Calculations on hafnium niobium carbide (Hf2Nb2C3) (space group P-1) with HSE yield a density of states within about 0.4 eV of the Fermi energy of 0.254 states/eV per atom.

With r²SCAN, we obtain for Ge3Sn3Pb2 (space group C2) a density of states within about 0.4 eV of the Fermi energy of 0.128 states/eV per atom.